According to r2SCAN + Boltzmann transport with a constant relaxation time, LaCoGe₃ in #107 (at the r2SCAN equilibrium geometry) (remark: this method missed its lab check on Hall coefficients for a constant mean free path) has an ordinary Hall coefficient for B ∥ a and ω_cτ ≪ 1 at 295 K (R_H < 0 for electrons) of 2.46 ×10⁻¹⁰ m³/C, a normal Hall coefficient at 295 K in a weak magnetic field parallel to c (negative for n-type conduction) of 2.74 ×10⁻¹⁰ m³/C and a direction-averaged ordinary low-field Hall coefficient R_H at 295 K (negative for electrons) of 2.55 ×10⁻¹⁰ m³/C.